Computed values

Task: estimate the GGA-PBEsol result for the Zr-Fe-Ga compound Zr2Fe3Ga [P6_3/mmc] (+0.8% biaxial strain in the (10-10) plane).
Answer: total magnetic moment per atom 0.59 μ_B/atom

Task: estimate the GGA-PBEsol result for Pt2Ni2GeSi3 [Pm] (-2.4% biaxial strain in the (010) plane, other dimensions held).
Answer: average DOS within approximately ±0.2 eV of the Fermi level 0.250 states/eV per atom, energy difference ΔE with respect to the unstrained lattice 20.56 meV atom⁻¹ and mean in-plane stress (negative in compression) -10.53 GPa

Task: estimate the PET-OMat-S (machine-learned potential) result for ThPt2Ge2 [P4/nmm].
Answer: bulk modulus B0 143 GPa

Q: What does PET-OMat-S (machine-learned potential) give for Cd2SeTe [P3m1] (-1.5% biaxial strain in the (0001) plane) (remark: without LO-TO splitting)?
A: The ω_max(Γ) is 165 cm-1.

Q: What does GGA-PBEsol give for the hafnium zirconium titanium selenide HfZrTi2Se8 [Pmm2] (-2% biaxial strain in the (001) plane)?
A: The mean atomic volume is 22.7 Å³ per atom.

Task: estimate the GGA-PBE result for TlAl2 [P-3m1].
Answer: minimum optical phonon frequency ω_min at the Γ point (imaginary modes negative) 20.24 cm-1

Task: estimate the GGA-PBE result for LiAu [Pm-3m] (on the lattice of LiHg) (remark: doubtful).
Answer: average vF 10.86 10⁵ m/s

Task: estimate the GGA-PBE result for the cobalt nickel silicide CoNi3Si8 [R-3m].
Answer: mean atomic volume 13.2 Å³ per atom

Experimentally, unstrained NaCrSe2 (R-3m) has an ordered moment of 2.3 μB (for Cr, neutron diffraction).
Task: estimate the mBJ result for the sodium chromium selenide NaCrSe2 [R-3m] (+1% biaxial strain in the (0001) plane).
Answer: highest spin moment of any atom 2.862 μB

Task: estimate the GGA-PBEsol result for HfSi5C6 [P3m1] (remark: doubtful).
Answer: orientationally averaged electronic relative permittivity εr,∞ 9.356

Q: What does GGA-PBE give for hcp Cd [P63/mmc]?
A: The average DOS within approximately ±0.2 eV of the Fermi level is 0.271 states/eV per atom and the average vF is 12.55 10⁵ m/s.

Experiment gives SnO2 (rutile, P42/mnm) a band gap of 3.5 eV.
Task: estimate the HSE06@PBE result for SnO2 [P63/mmc].
Answer: calculated E_gap 3.44 eV

Task: estimate the GGA-PBEsol result for Y2NBr3 [Ibam] (at 4.5 GPa).
Answer: electron effective mass m* 0.98 m₀

Q: What does PBEsol0 give for CdZnO2 [P3m1] (-1.5% biaxial strain in the (0001) plane)?
A: The calculated minimum direct band gap is 2.037 eV.

Task: estimate the GGA-PBEsol result for the cadmium lead telluride CdPb3Te4 [Pm-3m] (+1.6% biaxial strain in the (001) plane).
Answer: energy difference ΔE with respect to the unstrained lattice 6.053 meV atom⁻¹ and mean in-plane stress (negative in compression) 1.820 GPa

Task: estimate the PBE+D3 result for fluorite-type silicon(IV) oxide.
Answer: energy difference ΔE with respect to the P212121 phase 1019 meV atom⁻¹

Task: estimate the PBE+D3(BJ) result for Al4Se3S [P3m1] (+3% biaxial strain in the (0001) plane).
Answer: strain perpendicular to the (0001) plane -1.705 %

Q: What does rev-vdW-DF2 give for MnHfO2Br2 [Pmm2]?
A: The lattice parameter a is 3.571 Å, the lattice parameter b is 3.966 Å, the c lattice constant is 8.595 Å, the theoretical density is 5.801 g cm⁻³, the nearest-neighbor distance averaged over all atoms is 2.256 Å and the d_min(Mn–first shell) is 2.181 Å.

Task: estimate the DFT-LDA result for MnNiTe2 [P-3m1].
Answer: calculated E_gap 0.00 eV

Task: estimate the GGA-PBE result for the lanthanum yttrium oxide La3YO6 [R-3] (-3% biaxial strain in the (0001) plane, other dimensions held).
Answer: mean in-plane stress (negative in compression) -8.884 GPa

Task: estimate the GGA-PBE result for the rubidium calcium cobalt phosphide RbCaCo4P4 [P4/mmm].
Answer: highest spin moment of any atom 0.110 μB

In experiments on BiTaO4 (phase not stated), the band gap is 2.7 eV.
Q: What does HSE give for BiTaO4 [Cmmm]?
A: The calculated E_gap is 2.97 eV.

When unstrained CaCl2 (Pnnm) is measured, the band gap is 10.5 eV (single crystal, XPS and quantum yield).
Q: What does revPBE give for calcium dichloride [Fm-3m] (+2.25% shear strain between [110] and [001])?
A: The calculated E_gap is 5.31 eV.

Task: estimate the SevenNet-l3i5 (machine-learned potential) result for the niobium vanadium nitride NbVN2 [Pmm2] (+0.8% biaxial strain in the (001) plane).
Answer: energy difference ΔE with respect to the unstrained lattice 2.149 meV atom⁻¹ and mean in-plane stress (negative in compression) 4.195 GPa

Task: estimate the GGA-PBEsol result for the niobium ruthenium oxide NbRu3O8 [Cmmm].
Answer: average DOS within approximately ±0.4 eV of the Fermi level 0.535 states/eV per atom

Q: What does GGA-PBEsol give for the Nb-Zn compound NbZn2 [Fd-3m]?
A: The average DOS within approximately ±0.2 eV of the Fermi level is 0.356 states/eV per atom.

Task: estimate the GGA-PBEsol result for the strontium calcium hafnium oxide SrCaHf2O6 [Fm-3m].
Answer: mean atomic volume 13.6 Å³ per atom

Task: estimate the DFT-LDA result for cubic perovskite SrNbO3.
Answer: average DOS within approximately ±0.2 eV of the Fermi level 0.229 states/eV per atom

Q: What does PET-MAD-S 1.6 (machine-learned potential) give for the lanthanum yttrium platinum germanide LaYPt4Ge4 [P4mm]?
A: The formation energy per atom is -0.98 eV atom⁻¹.

Q: What does PET-MAD-S 1.6 (machine-learned potential) give for GaBNSb [R3m] (at 3 GPa)?
A: The mean atomic volume is 14.8 Å³ per atom.

Q: What does PBE+D3(BJ) give for NaGaS2 [P-6m2]?
A: The formation energy per atom is -0.29 eV atom⁻¹.

Q: What does r²SCAN+rVV10 give for the lead hafnium tin oxide Pb2HfSnO6 [P4/mmm]?
A: The calculated E_gap is 2.92 eV.